DFT results

a-SiO2 with a surface OH coverage of 4.1 per nm², reaction O-H* + HfCp2Me2 → O-Hf(C5H5)2Me* + CH4 (HfCp2Me2 = bis(cyclopentadienyl)dimethylhafnium) at a full inhibitor layer of acetic acid (bound by AcOH + OH* → C2H3O2* + H2O; 3.4 per nm²), less one molecule per cell,, 1.45 nm² supercell by HSE06-D3(BJ)//r2SCAN+rVV10 (remark: not checked against measurements; one patch of a glass that a learned potential made; the slab has a lower form) → transition-state level, with the zero of energy at the separated reactants -0.08 eV, ΔE‡ (from the adsorbed state) 0.77 eV, transition-state energy difference between the inhibited and uninhibited surfaces (inhibited − uninhibited, each at its best site) 0.76 eV, reaction energy from the separated reactants to the adsorbed products -2.06 eV, overall energy change of reaction from isolated reactants to isolated products -2.36 eV
amorphous Si3N4 with 4.3×10¹⁴ cm⁻² NH2 and 4.3×10¹⁴ cm⁻² NH, reaction Ru(dmbd)(CO)3 → Ru(dmbd)(CO)2* + CO (Ru(dmbd)(CO)3 = tricarbonyl(2,3-dimethylbutadiene)ruthenium) at a full inhibitor layer of acetylacetone (enol) (bound by Hacac + NH2* → C5H7O2* + NH3; 3.4 per nm²), 1.16 nm² supercell by optB88-vdW//r2SCAN+rVV10 (remark: not checked against measurements; a structure isn't fully relaxed; from a constrained structure, not a true saddle; its edge-sharing tetrahedra may be unusually reactive; one patch of a glass that a learned potential made; the slab has a lower form) → transition-state level, with the zero of energy at the separated reactants 6.94 eV, ΔE‡ (from the adsorbed state) 7.72 eV, transition-state energy difference between the inhibited and uninhibited surfaces (inhibited − uninhibited, each at its best site) 6.19 eV
clean Ru(0001), reaction Mo(cht)(CO)3 → Mo(cht)(CO)2* + CO* (Mo(cht)(CO)3 = tricarbonyl(cycloheptatriene)molybdenum), 1.01 nm² supercell by r2SCAN+rVV10 (remark: this method missed its lab check on barriers; a higher saddle may lie on the way; a lower path may exist) → transition-state level, with the zero of energy at the separated reactants -4.57 eV